Calculated properties

At the r2SCAN + a Boltzmann size-effect model level, PdAl in P213, No. 198 ((111)-oriented single crystal, current in the (111) plane at 90° to [10-1], completely diffuse boundary scattering at the surfaces) (remark: not checked against measurements; its bulk resistivity comes from a calculation that missed its lab check; leaves out conduction by topological surface states) shows a resistivity of a 5 nm wide square wire at 295 K of 48.2 μΩ-cm, a resistivity of a 10 nm wide square wire at 295 K of 30.6 μΩ-cm and a resistivity of a 20 nm wide square wire at 295 K of 21.6 μΩ-cm.
According to r2SCAN + a Boltzmann size-effect model, B20 PtAl (single-crystalline, (110) top surface, I ∥ [001], specularity parameter p = 0 at all surfaces) (remark: not checked against measurements; its bulk resistivity comes from a calculation that missed its lab check; leaves out conduction by topological surface states) has a resistivity of a 5 nm wide square wire at 295 K of 96.8 μΩ-cm, a resistivity of a 10 nm wide square wire at 295 K of 61.4 μΩ-cm and a resistivity of a 20 nm wide square wire at 295 K of 42.2 μΩ-cm.
At the r2SCAN + a Boltzmann size-effect model level, Nb3Be2 in P4/mbm, No. 127 ((101)-oriented single crystal, current in the (101) plane at 90° to [010], completely diffuse boundary scattering at the surfaces) (remark: not checked against measurements; its bulk resistivity comes from a calculation that missed its lab check) shows a resistivity of a 5 nm wide square wire at 295 K of 66.2 μΩ-cm, a resistivity of a 10 nm wide square wire at 295 K of 54.6 μΩ-cm and a resistivity of a 20 nm wide square wire at 295 K of 49.1 μΩ-cm.
At the PBEsol + a Boltzmann size-effect model level, Heusler Rh2CuSn in Fm-3m, No. 225 (no grain boundaries, completely diffuse surface scattering, orientation average) (remark: not checked against measurements; its bulk resistivity comes from a calculation that missed its lab check) shows a resistivity of a 5 nm wide square wire at 295 K of 31.5 μΩ-cm, a resistivity of a 10 nm wide square wire at 295 K of 18.4 μΩ-cm, a resistivity of a 20 nm wide square wire at 295 K of 11.7 μΩ-cm and a resistivity of a 50 nm wide square wire at 295 K of 7.46 μΩ-cm.
At the r2SCAN + a Boltzmann size-effect model level, β-MoB in Cmcm ((011) top surface, current in that plane and perpendicular to [100], single crystal with fully diffuse surfaces) (remark: not checked against measurements; its bulk resistivity comes from a calculation that missed its lab check) shows a resistivity of a 5 nm wide square wire at 295 K of 25.8 μΩ-cm, a resistivity of a 10 nm wide square wire at 295 K of 18.9 μΩ-cm and a resistivity of a 20 nm wide square wire at 295 K of 15.4 μΩ-cm.
At the r2SCAN + a Boltzmann size-effect model level, YIr2Si2 in I4/mmm ((100) top surface, current in that plane and perpendicular to [010], single crystal with fully diffuse surfaces) (remark: not checked against measurements; its bulk resistivity comes from a calculation that missed its lab check) shows a resistivity of a 5 nm wide square wire at 295 K of 28.2 μΩ-cm, a resistivity of a 10 nm wide square wire at 295 K of 19.6 μΩ-cm and a resistivity of a 20 nm wide square wire at 295 K of 15.3 μΩ-cm.
At the r2SCAN + a Boltzmann size-effect model level, MoPt in Pmma, No. 51 ((110)-oriented single crystal, current in the (110) plane at 90° to [001], completely diffuse boundary scattering at the surfaces) (remark: not checked against measurements; its bulk resistivity comes from a calculation that missed its lab check) shows a resistivity of a 5 nm wide square wire at 295 K of 32.0 μΩ-cm, a resistivity of a 10 nm wide square wire at 295 K of 23.4 μΩ-cm and a resistivity of a 20 nm wide square wire at 295 K of 19.2 μΩ-cm.
According to r2SCAN + a Boltzmann size-effect model, L11 PtCu (no grain boundaries, completely diffuse surface scattering, orientation average) (remark: not checked against measurements; its bulk resistivity comes from a calculation that missed its lab check) has a resistivity of a 5 nm wide square wire at 295 K of 23.3 μΩ-cm, a resistivity of a 10 nm wide square wire at 295 K of 13.4 μΩ-cm, a resistivity of a 20 nm wide square wire at 295 K of 8.39 μΩ-cm and a resistivity of a 50 nm wide square wire at 295 K of 5.37 μΩ-cm.
According to r2SCAN + a Boltzmann size-effect model, NbRh3 in P63/mmc, No. 194 ((11-20)-oriented single crystal, current in the (11-20) plane at 90° to [0001], completely diffuse boundary scattering at the surfaces) (remark: not checked against measurements; its bulk resistivity comes from a calculation that missed its lab check) has a resistivity of a 5 nm wide square wire at 295 K of 28.1 μΩ-cm, a resistivity of a 10 nm wide square wire at 295 K of 20.1 μΩ-cm and a resistivity of a 20 nm wide square wire at 295 K of 15.7 μΩ-cm.
At the PBEsol + a Boltzmann size-effect model level, half-Heusler MgNiBi in F-43m (averaged over orientations, single crystal with fully diffuse surfaces) (remark: not checked against measurements; its bulk resistivity comes from a calculation that missed its lab check) shows a resistivity of a 5 nm wide square wire at 295 K of 31.7 μΩ-cm, a resistivity of a 10 nm wide square wire at 295 K of 20.6 μΩ-cm, a resistivity of a 20 nm wide square wire at 295 K of 14.9 μΩ-cm and a resistivity of a 50 nm wide square wire at 295 K of 11.6 μΩ-cm.
At the r2SCAN + a Boltzmann size-effect model level, C49 TiSi2 in Cmcm, No. 63 (single-crystalline, (101) top surface, I ∥ [10-1], specularity parameter p = 0 at all surfaces) (remark: not checked against measurements; its bulk resistivity comes from a calculation that missed its lab check) shows a resistivity of a 5 nm wide square wire at 295 K of 46.8 μΩ-cm, a resistivity of a 10 nm wide square wire at 295 K of 29.9 μΩ-cm and a resistivity of a 20 nm wide square wire at 295 K of 21.3 μΩ-cm.
According to r2SCAN + a Boltzmann size-effect model, Mo3B2 in P4/mbm, No. 127 (single-crystalline, (110) top surface, I ∥ [001], specularity parameter p = 0 at all surfaces) (remark: not checked against measurements; its bulk resistivity comes from a calculation that missed its lab check) has a resistivity of a 5 nm wide square wire at 295 K of 51.0 μΩ-cm, a resistivity of a 10 nm wide square wire at 295 K of 38.9 μΩ-cm and a resistivity of a 20 nm wide square wire at 295 K of 32.9 μΩ-cm.